Calculations on Cu substituting for Pd (next to 6 Co, 2 Ni and 4 Pd) in Co7Pd3Ni2 [Amm2] (1 in 9) with GGA-PBEsol yield a density of states within about 0.4 eV of the Fermi level of 0.993 states/eV per atom, a spin polarisation near the Fermi level of -64.54 %, a net spin moment of the cell of 42.86 μB and a largest spin moment on one atom of 1.796 μB.
With r2SCAN+SOC, we obtain for a neutral iridium-on-tungsten antisite (Ir(W)) in NbWIr2 intermetallic [Pmmm, orthorhombic] (periodic cell with 32 atoms) a density of states within about 0.4 eV of the Fermi level of 0.650 states/eV per atom.
Calculations on a neutral iron-on-beryllium antisite (Fe(Be)) (12-fold site) in Be12Fe intermetallic [I4/mmm, tetragonal] (periodic cell with 52 atoms) with HSE yield a density of states within about 0.4 eV of the Fermi level of 0.142 states/eV per atom, a spin polarisation near the Fermi level of -13.65 %, a net spin moment of the cell of 10.39 μB and a largest spin moment on one atom of 2.903 μB.
With r²SCAN, we obtain for a substitutional nickel impurity at the cobalt site (Ni(Co)) (site 5 of 10) in Co5Cu2 intermetallic [P3m1, trigonal] (x_Ni = 10%) a density of states within about 0.4 eV of the Fermi level of 0.619 states/eV per atom, a spin polarisation near the Fermi level of -55.78 %, a net spin moment of the cell of 16.61 μB and a largest spin moment on one atom of 1.900 μB.
Calculations on a substitutional zinc impurity at the palladium site (Zn(Pd)) in palladium nickel aluminum phosphide Pd4NiAlP [P4/mmm, tetragonal] (1 of 16 replaced) with GGA-PBEsol yield a density of states within about 0.4 eV of the Fermi level of 0.330 states/eV per atom.
With r2SCAN+D3(BJ), we obtain for a neutral S interstitial in Ta2W2SSe7 [P3m1] (36-atom cell) a density of states within about 0.4 eV of the Fermi level of 0.360 states/eV per atom.
Calculations on SrCaRh2Ge2 [P4mm] with HSE yield a density of states within about 0.4 eV of the Fermi level of 0.418 states/eV per atom, a shear modulus (Hill average) of 33.04 GPa, a Young's modulus (Hill average) of 78.25 GPa, an elastic constant C11 of 146.3 GPa, an elastic constant C12 of 48.88 GPa and an elastic constant C13 of 30.23 GPa.
With r²SCAN, we obtain for RhCuAl intermetallic [Fmmm, orthorhombic] a density of states within about 0.4 eV of the Fermi level of 0.369 states/eV per atom.
With HISS, we obtain for a neutral missing nitrogen atom (v(N)) in hafnium titanium nitride HfTi3N [Pmn2_1, orthorhombic] (periodic cell with 30 atoms) a density of states within about 0.4 eV of the Fermi level of 0.432 states/eV per atom.
Calculations on the manganese cobalt aluminum germanide Mn2Co4AlGe [R-3m, rhombohedral] with GGA-PBEsol yield a density of states within about 0.4 eV of the Fermi level of 0.476 states/eV per atom, a spin polarisation near the Fermi level of 73.32 % and a largest spin moment on one atom of 2.776 μB.
With GGA-PBEsol, we obtain for C substituting for O (next to 4 Y) in Y2Mo2O7 [I41/amd] (1 in 28) (remark: doubtful) a density of states within about 0.4 eV of the Fermi level of 0.341 states/eV per atom, a spin polarisation near the Fermi level of 47.81 % and a net spin moment of the cell of 13.91 μB.
With OFR2, we obtain for neutral nitrogen in an interstitial position (N(i)) in Mg7Au intermetallic [Fm-3m, cubic] (periodic cell with 64 atoms) (remark: doubtful: the cell's symmetry or starting geometry may have kept it from a lower structure) a density of states within about 0.4 eV of the Fermi level of 0.415 states/eV per atom.